Simulation summary

bare Ru(0001) surface, Ru atom (bonded to 4 O, and to Ru of the surface) of intact adsorbed RuO4, at a coverage of 0.99/nm²
functional: r2SCAN on r2SCAN+rVV10 geometries
remark: partly dissociated, with a bond stretched by over 18%; at best metastable, as a reacted form is lower
Bader charge of Ru (ground state): 1.32 e
Bader charge of Ru (with the core hole, counting its charge): 0.91 e
adsorbate's gain of Bader electrons with the core hole (which overstates the charge transfer): 1.15